DFT results

Calculations on monoclinic Al2GaNb3N8 (Pm) with rev-vdW-DF2 yield an energy of mixing from Ga3Nb3N8 and Al3Nb3N8 in the Pm structure of -0.663 meV/atom.